Formula, Case, Functional, Remark, Result
(-111) facet of monoclinic HfO₂ bearing 2.3 terminal and 2.3 bridging hydroxyl (OH) groups per square nanometer, "MoO2Cl2 adsorbed on a full inhibitor layer of (dimethylamino)trimethylsilane (bound by SiMe3(NMe2) + H* → SiC3H9* + C2H7N; 3.1 per nm²), less one molecule per cell,, supercell area of 1.31 nm²", r²SCAN+rVV10, the reference layer relaxed to a lower form, "shortest distance from the molecule's O to the surface's Hf 2.24 Å; shortest distance from the molecule's Cl to the surface's Hf 2.57 Å; shortest distance from the molecule's Mo to the surface's O 1.98 Å; z(Mo, precursor) − z(top heavy atom, undisturbed layer) -2.0 Å; sum of the Bader net atomic charges over the adsorbed molecule -0.24 e"
"Ru(0001)-(2×2)-O (0.25 ML, hcp sites)", "MoCl5 adsorbed on a full inhibitor layer of aniline (bound by aniline → C6H6N* + ½ H2; 4.0 per nm²), less one molecule per cell,, supercell area of 1.76 nm²", rev-vdW-DF2//r²SCAN+rVV10, not checked against measurements, "molecular E_ads, negative for exothermic adsorption -2.88 eV"
dimerized Si(100)-(2×1) slab bearing one OH per dimer along one side of the row and one H per dimer along the other, "tricarbonyl(trimethylenemethane)ruthenium adsorbed, 1.18 nm² slab cell, gas phase at 10 Pa", transition-state theory on HSE06-D3(BJ)//r²SCAN+rVV10, not checked against measurements, "log10 θ_mol,eq (fractional, non-reactive) at 250 °C -8.3"
"Cu (111), bare", "reaction [C4H9S]* + Co(CO)3(NO) → [C4H9S]Co(CO)2(NO)* + CO at a full inhibitor layer of butanethiol (bound by BuSH → C4H9S* + ½ H2; 6.1 per nm²), 1.48 nm² slab cell, gas phase at 10 Pa", transition-state theory on r²SCAN+rVV10, "not checked against measurements; from a constrained structure, not a true saddle; with estimated vibrations", log10 of the prefactor of the reaction from the adsorbed state in s⁻¹ at 250 °C 12.5; log10 of the forward rate constant from the adsorbed state (s⁻¹) at 250 °C -20.9
amorphous SiO2 with 4.1 OH per nm², "reaction C5H10F3OSi* + H* → C5H11F3OSi at a full inhibitor layer of (dimethylamino)dimethyl(3,3,3-trifluoropropyl)silane (bound by SiMe2(C2H4CF3)(NMe2) + H* → SiC5H10F3* + C2H7N; 2.1 per nm²), 1.45 nm² cell", transition-state theory on optB88-vdW//r²SCAN+rVV10, r2SCAN+rVV10 missed its lab check on layers' densities and losses; no saddle was found; one patch of a glass that a learned potential made; the reference surface relaxed to a lower form; the slab has a lower form, "log10 of the net rate per site in s⁻¹ at 150 °C, ignoring competing reactions -17.0; log10 of the net rate per site in s⁻¹ at 250 °C, ignoring competing reactions -10.0; log10 of the net rate per site in s⁻¹ at 350 °C, ignoring competing reactions -5.3; log10 of the net rate per site in s⁻¹ at 450 °C, ignoring competing reactions -1.9"
"W (110), bare", "reaction [C5H7O2]* + WF6 → F* + [C5H7O2]WF5* at a full inhibitor layer of acetylacetone (enol) (bound by Hacac → C5H7O2* + ½ H2; 2.7 per nm²), 1.48 nm² slab cell, gas phase at 10 Pa", transition-state theory on rev-vdW-DF2//r²SCAN+rVV10, not checked against measurements; with estimated vibrations, "log kb (base 10, backward reaction, s⁻¹) at 400 °C 4.6"
bare TiN(100), "reaction Ru(tmm)(CO)3 → Ru(tmm)(CO)2* + CO* (Ru(tmm)(CO)3 = tricarbonyl(trimethylenemethane)ruthenium) at a full inhibitor layer of phenylphosphonic acid (bound by PhPO3H2 → PC6H6O3* + ½ H2; 4.5 per nm²), 1.78 nm² cell, gas at 10 Pa", transition-state theory on r²SCAN+rVV10, "not checked against measurements; from a constrained structure, not a true saddle; with estimated vibrations", log10 of the fraction of impinging molecules that react at 250 °C -43.4
"Pt (111), bare", "HfCl4 adsorbed on a full inhibitor layer of butanal (bound by butanal → C4H7O* + ½ H2; 5.4 per nm²), supercell area of 1.67 nm²", transition-state theory on optB88-vdW//r²SCAN+rVV10, "not checked against measurements; the adsorbed precursor has a lower state, perhaps behind a barrier; the reference layer relaxed to a lower form; with estimated vibrations", decadic logarithm of the molecular desorption rate constant in s⁻¹ at 150 °C 11.8; decadic logarithm of the molecular desorption rate constant in s⁻¹ at 250 °C 12.7
"Mo native oxide, modeled as a-MoO₃ with 4.1 OH/nm²", "reaction O-[C4H12NSi]* + HfCl4 → O-HfCl3* + [C4H12NSi]Cl at a full inhibitor layer of bis(dimethylamino)dimethylsilane (bound by SiMe2(NMe2)2 + H* → SiC4H12N* + C2H7N; 2.0 per nm²), 1.46 nm² slab cell, gas phase at 10 Pa", transition-state theory on r²SCAN+rVV10, not checked against measurements; an unconfirmed saddle; one patch of a glass that a learned potential made; with estimated vibrations, log10 of the prefactor of the reaction from the adsorbed state in s⁻¹ at 250 °C 13.1; log10 of the forward rate constant from the adsorbed state (s⁻¹) at 250 °C 1.4
"Mo (110), bare", "MoO2Cl2 adsorbed on a full inhibitor layer of CF3C2H4SH (bound by CF3C2H4SH → C3H4SF3* + ½ H2; 5.9 per nm²), less one molecule per cell,, supercell area of 1.54 nm²", rev-vdW-DF2//r²SCAN+rVV10, not checked against measurements; it binds more strongly between the inhibitors; the reference layer relaxed to a lower form, "molecular E_ads, negative for exothermic adsorption -0.32 eV"
amorphous Si₃N₄ surface with 4.3 NH₂ nm⁻² and 4.3 NH nm⁻², "reaction N-[C6H12BO2]* + Hf(NMe2)4 → N-Hf(NMe2)3* + [C6H12BO2]NMe2 (Hf(NMe2)4 = tetrakis(dimethylamido)hafnium) at a full inhibitor layer of pinacolborane (bound by HBpin + H* → BC6H12O2* + H2; 1.7 per nm²), 1.16 nm² slab cell, gas phase at 10 Pa", transition-state theory on r²SCAN+rVV10, not checked against measurements; its edge-sharing tetrahedra may be unusually reactive; one patch of a glass that a learned potential made; the slab has a lower form; with estimated vibrations, "log10 of the net rate per site in s⁻¹ at 150 °C, ignoring competing reactions -23.7; log10 of the net rate per site in s⁻¹ at 250 °C, ignoring competing reactions -20.8; log10 of the net rate per site in s⁻¹ at 350 °C, ignoring competing reactions -18.7"
wurtzite-type CoO(0001) surface with a bridging OH coverage of 5.7 nm⁻² (model of the native oxide of Co), "reaction Ru(tmm)(CO)3 → C7H5O3Ru* + H* (by C-H scission, and then H2O leaves to the gas; Ru(tmm)(CO)3 = tricarbonyl(trimethylenemethane)ruthenium) at a full inhibitor layer of butanethiol (bound by BuSH + OH* → C4H9S* + H2O; 5.7 per nm²), less one molecule per cell,, 1.40 nm² slab cell, gas phase at 10 Pa", transition-state theory on r²SCAN+rVV10, "not checked against measurements; from a constrained structure, not a true saddle; the highest top is that of the by-product's leaving; the true top may be higher; with estimated vibrations", "log10 of the net rate per site in s⁻¹ at 150 °C, ignoring competing reactions -36.0; log10 of the net rate per site in s⁻¹ at 250 °C, ignoring competing reactions -29.3; log10 of the net rate per site in s⁻¹ at 350 °C, ignoring competing reactions -24.7"
amorphous Al₂O₃ surface with an OH density of 7.2 nm⁻², "MoO2Cl2 adsorbed on a full inhibitor layer of (dimethylamino)dimethyl(octyl)silane (bound by SiMe2(nOct)(NMe2) + H* → SiC10H23* + C2H7N; 2.7 per nm²), 1.11 nm² slab cell, gas phase at 10 Pa", transition-state theory on ωB97M-V//r²SCAN+rVV10, not checked against measurements; one patch of a glass that a learned potential made; the slab has a lower form; with estimated vibrations, "log10 θ_mol,eq (fractional, non-reactive) at 400 °C -8.5"
"Cu2O(100) with 5.6 bridging OH per nm² (a model of copper's native oxide), carrying the product of O-H* + Ru(acac)2(CO)2 → O-Ru(acac)(CO)2* + Hacac", "reaction Ru(acac)(CO)2* + H2 → RuH(CO)2* + Hacac, 1.43 nm² slab cell, gas phase at 10 Pa", transition-state theory on r²SCAN+rVV10, not checked against measurements; a lower path may exist; the precursor's own reaction is doubtful; the reference surface relaxed to a lower form; the surface rearranged as it relaxed, "Arrhenius activation energy referenced to the adsorbed state at 250 °C 1.25 eV; log10 of the prefactor of the reaction from the adsorbed state in s⁻¹ at 250 °C 12.6; log10 of the forward rate constant from the adsorbed state (s⁻¹) at 250 °C 0.5; log kb (base 10, backward reaction, s⁻¹) at 250 °C -1.0; log10 of the fraction of impinging molecules that react at 250 °C -11.8"